Formula; Space group; Theory; Energy of formation [eV per atom]
SnCrCuSe4; No. 74; r2SCAN; -0.58
ilmenite-type AgSbO3; -; r2SCAN; -1.13
MgLiAs; No. 129; r²SCAN+rVV10; -0.86
ZrNF; No. 14; r2SCAN; -2.84